First-principles data

Formula; Symmetry; System; Functional; Remark; Result
substitutional defect (NO)_Te in an unsupported 2H-MoTe₂ monolayer; -; -; hybrid DFT (HSE06); such values missed their lab check; "donor level (0/+) above E_v 0.12 eV; donor level (0/+) below E_c 1.45 eV; (+1/0) charge transition level relative to the vacuum level -5.10 eV; acceptor level (-/0) above E_v 0.95 eV; acceptor level (-/0) below E_c 0.62 eV; (0/-1) charge transition level relative to the vacuum level -4.27 eV"
low-cristobalite SiO₂(101) with 4.9 single silanol groups per square nanometre; -; "reaction O-HfBr3* + H → O-HfBr2* + HBr (ligand's removal by a hydrogen atom; following O-H* + HfBr4 → O-HfBr3* + HBr; the grafted Hf is bonded to one O and one OH of the surface), 1.63 nm² simulation cell"; r²SCAN+rVV10; not checked against measurements; "binding energy before reaction (negative if bound) -0.10 eV; E_rxn (separated products vs. separated reactants) 0.73 eV; ΔE_rxn from the separated reactants to the adsorbed products, prior to desorption 0.35 eV; energy cost of desorbing the gaseous product from the surface 0.38 eV"
amorphous InGaZnO₄ quenched at 270 K/ps; -; "In atom (bonded to 6 O; 3.66 Å from the defect) at interstitial H (charge -1; as H on metal; nearest metals Zn at 1.7 Å, In at 1.9 Å, Zn at 2.6 Å, Ga at 2.8 Å and Ga at 3.0 Å)"; HSE06 on r²SCAN geometries; "such values missed their lab check, which had only other elements; a learned potential made the glass; usually not the lowest form at this charge"; ¹¹⁵In nuclear quadrupole coupling constant (C_Q) 176 MHz
hexagonal CdS; P6₃mc; Li_i at the I2 fault lying in the (0001) plane, defect charge of +1; DFT (r2SCAN); not checked against measurements; minimum segregation energy over sites in the planar fault, for the side of the polar fault on which the defect has the lower energy, negative if bound to the fault -0.190 eV
gaseous Pd(allyl)⁺; -; singlet, cation of: (allyl)palladium; ωB97X-D3(BJ); -; "net atomic charge of palladium in the Hirshfeld scheme 0.70 e; net Hirshfeld charge on the allyl ligand 0.30 e"
CsCl-type NiAl(110) capped with a thin melt-quenched Al₂O₃ layer; -; film areal density 48×10¹⁴ cm⁻², averaged over 2 structural models, A = 93 Å²; PBEsol + Boltzmann transport; "the same calculation in r2SCAN missed its lab check on pure metals; a learned potential made the layer"; "fraction of drift momentum lost in surface scattering, 1 - p (0 if specular) 0.630; dρ/d(1/t) per surface in the thick-film limit, averaged over transport directions 8.67 μΩ cm nm; resistivity increase due to surface scattering times film thickness, per surface, for thick films carrying current along [001] 5.69 μΩ cm nm; resistivity increase due to surface scattering times film thickness, per surface, for thick films carrying current along [1-10] 11.67 μΩ cm nm"
NbF₅ + HI → NbF₄I + HF (gas-phase protonolysis); -; -; PBE0-D3(BJ)//ωB97X-D3(BJ); the same calculation in ωB97M-V missed its lab check on activation energies; activation enthalpy at 298 K relative to the separated reactants on the singlet surface 36.2 kJ/mol
the second intermediate in the aqueous cleavage of the Si-N bond of Si(NH2)3-NHSi(CH3)3 (a cluster model of SiCN) by acid hydrolysis with H3O⁺; -; "3 further explicit waters, etchant at 1 mol/L, associative path; at this point: adduct"; ωB97M-V/SMD//B3LYP-D4; -; "Wiberg bond order between the central Si and the leaving N 0.77; charge of the central Si in Knizia's intrinsic atomic orbital scheme 1.71 e; IAO-derived partial atomic charge on the N being displaced -1.17 e; bond order (Wiberg) of the new Si–O linkage 0.50"